| formula | symmetry | method | ΔH_f [eV per atom] |
|---|---|---|---|
| Mn4La3BaO12 | Im-3m | r2SCAN+U | -2.89 |